| Crystal | Symmetry | Case | Method | Remark | Mean transverse strain ε<sub>trans</sub> [%] |
|---|---|---|---|---|---|
| RbGaCuN<sub>2</sub> | P-4m2, no. 115 | +1% uniaxial strain along [001] | LDA | doubtful | -0.302 |
| Sn2Si5C2Ge5 | R3m | +1% uniaxial strain along [0001] | PBE | - | -0.195 |
| NaLaMn<sub>2</sub>O<sub>6</sub> | P4/mmm, no. 123 | +0.8% uniaxial strain along [110] | PBEsol | not the ground state | -0.212 |
| Ta<sub>2</sub>WN<sub>3</sub> | P-6, no. 174 | -0.75% uniaxial strain along [0001] | PBE | - | 0.209 |
| tetragonal Pb5 S1 Se1 Te3 | I4mm, tetragonal | uniaxial strain ∥ [001]: -1.6% | PBE | - | 0.137 |
| Hf<sub>2</sub>Ta<sub>5</sub>C<sub>7</sub> | I4/mmm, no. 139 | +2% uniaxial strain along [110] | PBE | - | -0.286 |
| Sr<sub>2</sub>TiNbO<sub>6</sub> | P4/mmm, no. 123 | -1.2% uniaxial strain along [001] | PBEsol | - | 0.252 |
| Ti<sub>3</sub>AlC<sub>2</sub> MAX phase | - | +3% uniaxial strain along [0001] | PBEsol | - | -0.431 |
| hexagonal BaTiO<sub>3</sub> | P6<sub>3</sub>/mmc, no. 194 | -1% uniaxial strain along [1-100] | PBE | - | 0.239 |
| beta-Zr<sub>2</sub>N<sub>2</sub>S | - | -3% uniaxial strain along [1-100] | LDA | - | 1.071 |
| ScTlMo2O8 | P-3m1 | +2.4% uniaxial strain along [0001] | PBEsol | - | -0.331 |
| Fe<sub>2</sub>CoNi<sub>2</sub> | I4mm, no. 107 | -1.2% uniaxial strain along [001] | PBEsol | - | 0.422 |
| Li<sub>3</sub>Cu<sub>3</sub>PAs | P3m1, no. 156 | +2% uniaxial strain along [1-100] | PBEsol | - | -0.653 |
| AgCu<sub>3</sub>O<sub>2</sub> | Cmce, no. 64 | -2% uniaxial strain along [100] | PBEsol | - | 0.830 |
| GeSi9 | R3m | +0.8% uniaxial strain along [0001] | PBEsol | - | -0.145 |
| FeCoPtNi | Pmmm, no. 47 | -1.6% uniaxial strain along [001] | PBEsol | doubtful | 0.547 |